Compound	System	Theory	Remark	Trace of the relaxation volume tensor for q = +1, EF at the VBM [Å3]	Relaxation volume for q = +1, EF at the CBM [Å3]	Strain derivative of the defect formation energy, dE_f/dε, for biaxial tension in the (001) plane, q = +1, EF at the VBM [meV/%]	Rate of change of the formation energy with uniaxial-stress tensile strain along [100], q = +1, Fermi energy at the valence band edge, lowest value over orientations [meV/%]	Strain coefficient of the formation energy (tension positive) for uniaxial loading along [100] with free lateral relaxation, most positive over orientations, charge +1, Fermi level at EV [meV/%]
4H-CSi	C_Si–O_C center, charge-state-specific ground-state geometry	DFT-r2SCAN	not checked against measurements	-7.9	-7.5	92	-24	158